Simulation summary

HSEsol run on CaS2C2O6F6 in R-3, atomically thin sheet, 2 layers finished: electron affinity = 0.85 eV
rev-vdW-DF2 run on TaS2H in R3m (remark: without LO-TO splitting) finished: highest zone-center phonon frequency = 1474 cm-1
LDA run on ZnY2Sb4 in P-4m2, Sn-for-Sb substitution (Sn(Sb)) (site 3 of 3), 1 in 16 finished: density of states within about 0.4 eV of the Fermi level = 0.348 states/eV per atom
MS2 run on Bi2AuK5 in R-3m, neutral antisite Au on the Bi sublattice (Au(Bi)), 32-atom cell finished: largest spin moment on one atom = 0.005 μB
r²SCAN run on RhBa6Sb2 in P31m, neutral Ba vacancy (V(Ba)) (11-fold site), 27-atom cell, from the pure elements (remark: doubtful: it includes the strain energy of another functional's geometry) finished: formation energy = 0.06 eV
PBEsol run on ZnMnF4 in P21/c (remark: not the ground state; doubtful) finished: hole mass (harmonic mean over directions) = 2.552 m_e
LDA run on Pt2KRbO4 (010) surface in Amm2, 7.1 Å film finished: density of states within about 0.2 eV of the Fermi level = 0.544 states/eV per atom
MACE-MPA-0 (machine-learned potential) run on Pd9Hf2Mg in P4/mmm, Li-for-Pd substitution (Li(Pd)) (site 2 of 4), 1 in 18 finished: substitution energy = 0.91 eV
MACE-MPA-0 (machine-learned potential) run on Cu3Ag7 (110) surface in P4/mmm, 8.1 Å film finished: surface energy = 0.89 J/m2
r²SCAN run on AuPtCa2 (110) surface in P4/mmm, 7.4 Å film finished: mean distance to the nearest neighbour = 2.972 Å, distance between the film's outermost nuclei = 5.038 Å, shortest distance between two atoms = 2.856 Å
r²SCAN+SOC run on Np3YH8 in Pm-3m finished: density of states within about 0.4 eV of the Fermi level = 0.466 states/eV per atom, largest spin moment on one atom = 3.625 μB, largest orbital moment on one atom, in size = 1.676 μB
PBEsol run on In7P4As3 in Cm finished: bulk modulus = 62 GPa